DFT results

Compound & Space group & System & Functional & Result \\
\hline
SnSeTe & P1 & constrained to the GeSeTe lattice & HSE06+D3(BJ) & theoretical direct band gap 1.057 eV \\
Ag2CdSiSe3Te & Cm & at 1 GPa & DFT (r2SCAN) & m_e* 0.12 m0 \\